DFT results

Crystal & Symmetry & System & Method & ⁶⁹Ga quadrupole coupling constant [MHz] & N↑ − N↓ in the atom's Voronoi cell [electrons] \\
\hline
wurtzite gallium nitride & P6$_3$mc & Fe-N pair (Fe$_\text{Ga}$–N$_\text{i}$), charge -1, spin 3/2, about Cs symmetry, nucleus: Ga with 4 N at 1.89 to 1.96 Å, 3.19 Å from the atom with the most spin, mean of 2 alike & PBEsol on HSE06 geometries & -13.2 & 0.009 \\